Computed values

| crystal | case | theory | remark | energy of the transition state relative to the gas-phase reactant [eV] |
|---|---|---|---|---|
| the reaction Ru(acac)3* → Ru(CH3C(O)CHC(CH2)O)(acac)2* + H* on Ru(0001) precovered with 3.1 C2H5 per nm² | 1.59 nm² cell, acac: acetylacetonate | RPBE//rev-vdW-DF2 | any barrier to entering the layer is left out | 2.60 |